First-principles data

According to r2SCAN+rVV10, Li2 Mn1 N2 (space group P-3m1) has a largest atomic moment of 2.67 μB, a magnetisation of 0.00 T and a lead of parallel spins over the best other order of -1.8 meV per magnetic atom.